Computed values

* 3C-CSi, W replacing Si, charge +2, no free-carrier scattering, 1e20 defects/cm³, 300 K, relaxation-time approximation: PBEsol (partly with r2SCAN force constants) + T-matrix and Boltzmann transport (remark: the same calculation in r2SCAN missed its lab check on dopants that give free carriers; the defect's scattering is probably a little low; from a small supercell, whose images affect the defect strongly) 50% accumulation frequency of the lattice thermal conductivity 5.0 THz, phonon MFP at 50% thermal conductivity accumulation 91 nm